Q: What does r2SCAN give for the O interstitial near the SiO2/4H-SiC(11-20) interface (3.5 Å into the amorphous SiO2 from interface 1, bonded to 1 O + 1 Si at charge +1, bonded to 2 Si at charge -2) (remark: one site in one model; the defect moves or rebonds away from this site; not converged with the cell's size; the same calculation in HSE06 missed its lab check)?
A: The effective U for charge state 0 is 2.56 eV.

Q: What does r2SCAN give for an N vacancy near the interface of a SiO2 layer on the polar faces of GaN (0.7 Å into the GaN from interface 2, the N face, (000-1), of GaN against SiO2, at a site bonded to 3 Ga + 1 Si) (remark: one site in one model; the defect moves or rebonds away from this site; the same calculation in HSE06 missed its lab check)?
A: The effective U for charge state +1 is 3.91 eV and the effective U for charge state 0 is -1.40 eV.

Q: What does TASK give for Al on Hf's site near the interface of monoclinic HfO2(001) on amorphous SiO2 (0.6 Å into the monoclinic HfO2 from interface 2, at a site bonded to 7 O) (remark: one site in one model; involves a charge at which the stack's own anions bond to each other; the same calculation in HSE06 missed its lab check)?
A: The effective U for charge state 0 is 0.31 eV.

Task: estimate the r2SCAN result for interstitial O atom in the vicinity of the a-HfO2/a-In2O3 interface (0.3 Å into the amorphous HfO2 from interface 2, bonded to 1 Hf + 2 O at charge +2, bonded to 3 Hf at charge -2) (remark: one site in one model; not converged with the cell's size; its depth differs with its charge; the same calculation in HSE06 missed its lab check).
Answer: effective U for charge state 0 1.51 eV